DFT results

Q: What does ωB97M-V without VV10//ωB97X-D3(BJ) give for gaseous Cr(C6H6) (name: (benzene)chromium)?
A: The total dipole moment is 4.25 D.

Task: estimate the ωB97X-D3(BJ) result for gaseous Ir(NH2)2Cl3.
Answer: permanent dipole moment 3.81 D